| Formula | Symmetry | Theory | Remark | Result |
|---|---|---|---|---|
| ordered Mg₀.₄Zn₀.₆Se₀.₆Te₀.₄ | Cm | LDA | doubtful | hole eff. mass (directional harmonic avg.) 0.270 m_0 |
| ordered Mg₀.₄Zn₀.₆Se₀.₆Te₀.₂S₀.₂ | Cm | TASK | doubtful | hole eff. mass (directional harmonic avg.) 0.656 m_0 |
| ordered Pb₂CdSe₁.₅S₁.₅ | C2 | LDA | doubtful: the gap is so narrow that the bands may be inverted | hole eff. mass (directional harmonic avg.) 0.231 m_0 |
| Rb₂CaBrClI₂ | Immm | mTASK | doubtful | hole eff. mass (directional harmonic avg.) 2.219 m_0 |
| TiRhAs | F-43m | r²SCAN | - | hole eff. mass (directional harmonic avg.) 0.543 m_0 |
| Y₂ScNa₃O₆ | C2/m | r2SCAN+D3(BJ) | doubtful | hole eff. mass (directional harmonic avg.) 1.127 m_0 |
| AlNbO4 | I41md | AM05 | - | hole eff. mass (directional harmonic avg.) 1.816 m_0 |
| AlAsGeSe | P3m1 | r2SCAN+D3(BJ) | - | hole eff. mass (directional harmonic avg.) 0.353 m_0 |
| ordered Sr₀.₅Ca₀.₅O | R3̄m | r²SCAN | - | hole eff. mass (directional harmonic avg.) 0.881 m_0; GH 68.19 GPa; E_Hill 167.8 GPa; C11 189.5 GPa; C12 58.60 GPa |
| ordered Mo₀.₅W₀.₅O₃ | Pma2 | GGA-PBEsol | doubtful | hole eff. mass (directional harmonic avg.) 1.576 m_0 |
| ordered Ga₀.₇₅Al₀.₂₅Sb₀.₅P₀.₅ | Cmm2 | MS1 | - | hole eff. mass (directional harmonic avg.) 0.148 m_0 |
| SrHgAsH | P3m1 | GGA-PBEsol | - | hole eff. mass (directional harmonic avg.) 0.364 m_0; GH 29.04 GPa; E_Hill 72.87 GPa; C11 115.5 GPa; C12 41.66 GPa |
| FrNa₃I₄ | Cmmm | r²SCAN | doubtful | hole eff. mass (directional harmonic avg.) 1.037 m_0 |
| NaHgBiS₄ | I4̄ | GGA-PBEsol | - | hole eff. mass (directional harmonic avg.) 0.815 m_0; GH 1.84 GPa; E_Hill 5.26 GPa; C11 17.98 GPa; C12 10.26 GPa |
| HfSn₂S₃Se₃ | P3m1 | r2SCAN+D3(BJ) | - | hole eff. mass (directional harmonic avg.) 0.347 m_0 |
| CsTaTeO₆ | P312 | r2SCAN+rVV10 | - | hole eff. mass (directional harmonic avg.) 1.772 m_0 |
| HfP₂O₆F₂ | P3̄m1 | TASK | doubtful | hole eff. mass (directional harmonic avg.) 2.281 m_0 |
| CsKNa2C4 | Pmm2 | rMS-RPBEl | doubtful | hole eff. mass (directional harmonic avg.) 2.277 m_0 |
| In3SiCN3 | Pm | GGA-PBEsol | - | hole eff. mass (directional harmonic avg.) 0.306 m_0; GH 74.47 GPa; E_Hill 192.4 GPa; νH 0.292; HV (empirical estimate) 11.24 GPa |
| ordered In₀.₄Ga₀.₂Al₀.₄As | I4̄m2 | r²SCAN | - | hole eff. mass (directional harmonic avg.) 0.158 m_0 |
| CaMgTe₂ | R3̄m | WC | - | hole eff. mass (directional harmonic avg.) 0.325 m_0 |
| Rb₅AuO₂Te | P4/mmm | r²SCAN | doubtful | hole eff. mass (directional harmonic avg.) 2.196 m_0 |
| ordered Mg₀.₂₅Zn₀.₇₅GeO₃ | C2 | r²SCAN | doubtful | hole eff. mass (directional harmonic avg.) 2.047 m_0 |
| RbMgAgTe2 | I-4m2 | r²SCAN | doubtful: two programs disagree under PBEsol | hole eff. mass (directional harmonic avg.) 0.898 m_0 |